Computed values

Li₃Cs₃P₂ (R-3m, No. 166)
functional: r²SCAN
mean electron effective mass: 0.25 m_e

Nb₂SrBa₃O₉ (P-3m1, No. 164), -4.5% (10-10) biaxial strain, out-of-plane dimension fixed
functional: r²SCAN
remark: without LO-TO splitting
highest zone-center phonon frequency: 905 cm-1

AlHfTi₆ (P-6m2, No. 187), +1% (0001) biaxial strain, out-of-plane dimension fixed
functional: mBEEF
density of states within about 0.2 eV of the Fermi level: 0.836 states/eV per atom
energy relative to the unstrained cell: 0.527 meV/atom
mean in-plane stress, positive in tension: 2.277 GPa

Mn₃CoMgO₈ (P6₃mc, No. 186)
functional: HSE
remark: not the ground state
mean electron effective mass: 0.90 m_e